Computed values

[DFT (LDA)] SnGeSe2 [Cm, #8]: energy of mixing from GeSe and SnSe in the I4/m structure = 5.917 meV/atom